{"compound": "BiInTe", "space_group": "Pnma, no. 62", "method": "a search for surface states (r2SCAN+rVV10)", "surface band gap (semilocal DFT) [eV]": 0.76}
{"compound": "ThFe3Al2", "space_group": "Cmmm, no. 65", "system": "(221) surface plane", "method": "r2SCAN meta-GGA", "vacuum work function [eV]": 3.76}
{"compound": "Zr2GaC MAX phase", "system": "(0001) surface plane", "method": "the study of adsorption in HSE06+D4 (starting from r2SCAN's structures)", "E_ads(H) from HSE06+D4 [eV]": -1.69, "E_ads(N) from HSE06+D4 [eV]": -2.93, "hydrogen adsorption energy minus nitrogen adsorption energy using HSE06 with the D4 dispersion correction [eV]": 1.238}
{"compound": "LiCd2InS4", "space_group": "I-42m, no. 121", "system": "(102) surface plane", "method": "r2SCAN meta-GGA", "surface formation energy [J/m^2]": 0.54}